DFT results

an O vacancy with added NH near the interface of amorphous Al2O3 on amorphous In3GaZn2O8, 0.4 Å into the amorphous In3GaZn2O8 from interface 1 by HSE06 hybrid DFT (remark: one site in one model; a metastable level; the glass itself may hold the carrier; the passivant doesn't stay bonded at the defect; includes a wider rearrangement of the stack; an unsure charge correction; its depth differs with its charge; this method missed its lab check) => thermodynamic transition level ε(+6/+5) relative to the valence band maximum of amorphous In3GaZn2O8 1.71 eV, thermodynamic transition level ε(+5/+4) relative to the valence band maximum of amorphous In3GaZn2O8 1.28 eV
Ni in Fm-3m, No. 225, unsupported (110) film with a thickness of 1.84 nm, made, 15 atomic layers thick, [001] transport direction, T = 300 K by RPBE on rescaled PBEsol geometries (remark: not checked against measurements) => ballistic conductance per unit width at E − E_F = -0.2 eV 24.6 G₀/nm, ballistic conductance per unit width at E − E_F = -0.1 eV 27.7 G₀/nm, ballistic conductance per unit width at E − E_F = +0.1 eV 33.5 G₀/nm, ballistic conductance per unit width at E − E_F = +0.2 eV 28.5 G₀/nm